Calculated properties

At the DFT (LDA) level, trigonal Ti₃TeSe₅ [P31m, trigonal] (remark: doubtful: it includes the strain energy of another functional's geometry) shows a mixing energy relative to TiTe₂ and TiSe₂ in the P3̄m1 structure of 3.675 meV atom⁻¹.